Computed values

intermetallic RhSn2 (I4/mcm, No. 140), biaxially strained by -1% in the (001) plane / HSE06 / theoretical energy band gap: 0.00 eV; vs experiment: unstrained RhSn2 (C16, I4/mcm): band gap = 0 eV (a metal, no gap)
NbAl5 (Cm) / HSE06 / theoretical energy band gap: 0.00 eV
Zr3TiP2S4 (Pm, No. 6) / HSE06+D3(BJ) / theoretical energy band gap: 0.00 eV
HfZr2S2Se4 (P3m1, No. 156), biaxially strained by +0.75% in the (0001) plane / PBE0 / theoretical energy band gap: 1.74 eV
Sb2S3 (P-3m1) / optB88-vdW / theoretical energy band gap: 0.38 eV; vs experiment: Sb2S3 (orthorhombic): band gap = 1.7 eV (0 K, approximate)
In4GaP2Sb3 (R3m, No. 160), biaxially strained by +0.8% in the (0001) plane / PBE0-1/3 / theoretical energy band gap: 1.04 eV
hafnium germanate (I41/amd, No. 141), in the unit cell of HfSiO4 / B1WC / theoretical energy band gap: 6.66 eV
zinc telluride (F-43m, No. 216), pressurized to 2 GPa / HSE06 / theoretical energy band gap: 2.43 eV; vs experiment: ZnTe (F-43m) at ambient pressure: band gap = 2.3 eV (300 K)
Na2ThP2 (P-3m1), +3% uniaxial strain along [0001] / RS-DDH / theoretical energy band gap: 2.02 eV
silicon (P21/m, No. 11), pressurized to 4 GPa / rSCAN / theoretical energy band gap: 0.35 eV; vs experiment: Si (phase not stated) at ambient pressure: band gap = 1.17 eV (near 0 K)
magnesium zinc tungsten arsenide (MgZn2WAs4) (I-42m, No. 121) / vdW-DF2 / theoretical energy band gap: 0.00 eV
magnesium oxide (P3m1, No. 156), sheared by +1.2% between the [1-100] and [11-20] axes / r²SCAN / theoretical energy band gap: 4.28 eV; vs experiment: unstrained MgO (magnesia, Fm-3m): band gap = 7.8 eV
TaBiV2O10 (Amm2), on the lattice of TaNbV2O10 / HSE06 / theoretical energy band gap: 2.50 eV
iridium ruthenium germanide (IrRuGe4) (P4/mmm, No. 123) / PBEsol / theoretical energy band gap: 0.00 eV
barium aluminum gallium silicide (BaAl2GaSi) (I4mm, No. 107) / LDA (VWN) / theoretical energy band gap: 0.00 eV
MoWTe4 (Pmm2) / DD-PBE0 / theoretical energy band gap: 1.36 eV